Crystal	Symmetry	Case	Theory	Remark	Result
zinc-blende GeSi	F4̄3m, #216	complex formed by B replacing Si and Sb replacing Si (B_Si–Sb_Si), an ordered alloy	HSE06	-	net magnetic moment of the defect with charge 0 0 μ_B
periclase (MgO)	-	Li replacing Mg (Li_Mg)	r2SCAN with HSE06 band edges	further charges may be stable	emission linewidth at 300 K for electron capture by the 0 charge state 0.72 eV